When URhSb [#216] is calculated with r2SCAN meta-GGA, the volumetric mass density is 10.8 g/cm³.

When CoRh4ZnGa2 [#123] is calculated with r2SCAN meta-GGA, the volumetric mass density is 10.6 g/cm³.

When Chevrel-phase KMo6S8 is calculated with r2SCAN meta-GGA, the volumetric mass density is 4.89 g/cm³.

When Er2CuGe6 [#38] is calculated with r2SCAN meta-GGA, the volumetric mass density is 8.09 g/cm³.

When LiAlSiO4·H2O [#33] is calculated with r2SCAN meta-GGA, the volumetric mass density is 2.27 g/cm³.

We ran r2SCAN+rVV10 on Hg4Te3S [#115] and found that its volumetric mass density is 7.82 g/cm³.

We ran r2SCAN+U on MnInF3 [Ama2] (remark: elastically unstable) and found that its volumetric mass density is 4.06 g/cm³.

When HgCdO2 [#12] is calculated with r2SCAN meta-GGA, the volumetric mass density is 8.83 g/cm³.

We ran r2SCAN+rVV10 on Mg2RhBi2 [I41/amd] and found that its volumetric mass density is 7.81 g/cm³.

When Sc2Hf2O7 [C2/m] is calculated with r2SCAN meta-GGA, the volumetric mass density is 5.82 g/cm³.

We ran r2SCAN meta-GGA on Mg4(CN2)N2 [#62] and found that its volumetric mass density is 2.74 g/cm³.

We ran r2SCAN+rVV10 on CaSbAs [#63] and found that its volumetric mass density is 5.14 g/cm³.

When BiScTaO6 [P42nm] is calculated with r2SCAN meta-GGA, the volumetric mass density is 7.58 g/cm³.

When Pd8BBi2 [#12] is calculated with r2SCAN meta-GGA, the volumetric mass density is 11.6 g/cm³.

We ran r2SCAN+rVV10 on BaAgVTe3 [#11] and found that its volumetric mass density is 6.49 g/cm³.

When BaAg4Cu3F12 [#204] is calculated with r2SCAN meta-GGA, the volumetric mass density is 5.50 g/cm³.

We ran r2SCAN+U on CrSnF4 [#15] and found that its volumetric mass density is 4.67 g/cm³.

We ran r2SCAN meta-GGA on Mg2Ir2B [#65] (remark: elastically unstable) and found that its volumetric mass density is 10.3 g/cm³.

We ran r2SCAN meta-GGA on CoMn2S4 [C2/m] and found that its volumetric mass density is 4.28 g/cm³.

When Pd [I4/mmm] is calculated with r2SCAN meta-GGA (remark: elastically unstable), the volumetric mass density is 11.7 g/cm³. Experimentally, Pd (fcc, Fm-3m) has a density of 11.99 g/cm³ (293 K).

We ran r2SCAN+rVV10 on CaSbTe2F [#129] and found that its volumetric mass density is 5.43 g/cm³.

When Dy4Si2O7S3 [I41/amd] is calculated with r2SCAN meta-GGA, the volumetric mass density is 6.58 g/cm³. When it is measured, the density is 6.519 g/cm³ (tetragonal, calculated from X-ray cell).

When UPdSi [#62] is calculated with r2SCAN meta-GGA, the volumetric mass density is 10.7 g/cm³.

We ran r2SCAN meta-GGA on YZnInS3 [#63] and found that its volumetric mass density is 4.12 g/cm³.